formula; system; method; D(E) averaged from about 0.2 eV below to about 0.2 eV above EF [states/eV per atom]; strain energy [meV per atom]; uniaxial stress (tension positive) [GPa]
cubic perovskite BaMoO3; +1% uniaxial deformation along [001], cell otherwise fixed; OFR2; 0.386; 0.881; 2.686